Ba2O6PbZr (I4/m), +1.6% (001) biaxial strain, out-of-plane dimension fixed by r2SCAN => calculated smallest direct gap 2.237 eV
Mo2NbS8W (Pmm2), -3% isotropic strain within the (010) plane by optB88-vdW => density of states within about 0.4 eV of the Fermi level 0.242 states/eV per atom
Mo2N3V (P-6) by PBEsol => density 7.845 g/cm³, mean distance to the nearest neighbour 2.000 Å, lattice constant a 5.026 Å, lattice constant c 2.757 Å, mean distance from the Mo site to its first shell of neighbours 2.055 Å
ordered Sn0.75Ge0.25O2 (C2/m), +1.5% isotropic strain within the (001) plane by rigid-ion Morse (force field) => energy relative to the unstrained cell 5.584 meV/atom, mean in-plane stress, positive in tension 5.209 GPa